Computed values

| Crystal | Case | Functional | Remark | Result |
|---|---|---|---|---|
| Si(111) covered by 1 ML Cl (one per top Si atom) | etch step (*Si)2SiCl2 → the surface without it + SiCl2(g) (SiCl2 leaving; once the site has reacted with 1 Cl2), surface area of 1.15 nm² per cell | r2SCAN+rVV10 | an adsorbed atom starts beneath the surface; includes the strain of a crowded layer | ΔE_ZPE for the reaction to the separated products -0.11 eV |
| H-covered Si(001)-2×1 | reaction BH3(g) + H* → BH2* + H2(g) (exchange with a surface group; the two bonds swap partners) at a surface Ge atom next to Ge, 2.36 nm² cell | r2SCAN+rVV10 | - | zero-point energy correction to the reaction energy from the separated reactants to the separated products -0.07 eV |